Simulation summary

| crystal | space group | case | theory | remark | result |
|---|---|---|---|---|---|
| Ta8Rh | I4/mmm, No. 139 | - | PBEsol + spin-orbit coupling | - | electron-phonon interaction constant λ_el-ph 0.46; proportion of the total e-ph coupling strength λ carried by the three lowest-lying branches 20 %; superconducting transition temperature 0.71 K; superconducting Tc from anisotropic theory 0.75 K; Tc (McMillan) 0.81 K; Tc (Allen-Dynes) 0.83 K |
| AgMn(PO4)2 | C2/m | - | r²SCAN+U | without LO-TO splitting | highest phonon wavenumber at q = 0 (without LO–TO splitting) 1143 cm-1 |
| Cs2SnSe3 | C2/m, No. 12 | temperature: 300 K | r²SCAN+rVV10 | - | lattice thermal conductivity along the a axis 0.26 W/m·K; LTC along the b-axis 0.47 W/m·K; κ_ph ∥ c 0.26 W/m·K |
| Ba2CuGaS4 | P21/m, No. 11 | - | r²SCAN | - | Ga rms displacement from equilibrium along a, ⟨u_a²⟩^(1/2), at 298 K 0.090 Å; root mean square displacement (RMSD) of Ga along the crystallographic b axis at 298 K 0.096 Å; 298 K rms displacement ⟨u_c²⟩^(1/2) of gallium atoms 0.091 Å; S rms displacement from equilibrium along a, ⟨u_a²⟩^(1/2), at 298 K 0.105 Å; root mean square displacement (RMSD) of S along the crystallographic b axis at 298 K 0.135 Å; 298 K rms displacement ⟨u_c²⟩^(1/2) of sulfur atoms 0.101 Å |
| LiH2PO2 | C2/m, No. 12 | electrons as charge carriers | HSE06 + spin-orbit coupling | - | S (600 K, doping 1e+18 cm⁻³) -664 uV/K; S (600 K, doping 1e+19 cm⁻³) -467 uV/K; S (600 K, doping 1e+20 cm⁻³) -276 uV/K; S (600 K, doping 1e+21 cm⁻³) -114 uV/K |
| TlI-type SnS | - | electrons as charge carriers | r²SCAN + spin-orbit coupling | The undoped crystal's own electrons and holes change the coefficient by 10 μV/K or more up to 10¹⁸ per cm³ at 600 K and up to 10¹⁹ at 900 K, and the second set's often at heavier doping and lower temperature too. Those values, of which some even have their sign reversed, hang on the gap, and on giving electrons and holes the same relaxation time. r2SCAN usually makes a gap too narrow. HSE06 gives these bands a gap of 0.55 eV | S (600 K, doping 1e+18 cm⁻³) -143 uV/K; S (600 K, doping 1e+19 cm⁻³) -254 uV/K; S (600 K, doping 1e+20 cm⁻³) -100 uV/K |
| AuInSe2 | P-421m, No. 113 | - | r²SCAN | - | phonon-induced slope of E_g(T) at room temperature without thermal expansion -0.90 meV/K; zero-point vibrational correction to the bandgap without lattice expansion -78 meV; constant-volume vibrational band-gap renormalisation at room temperature -304 meV |
| Zn2Mn3O8 | C2/m, No. 12 | - | r²SCAN+U | - | vib. free energy (50 K) 75 meV per atom; vib. free energy (100 K) 74 meV per atom; vib. free energy (200 K) 68 meV per atom; vib. free energy (298 K) 55 meV per atom; vib. free energy (600 K) -19 meV per atom; vib. free energy (1000 K) -171 meV per atom |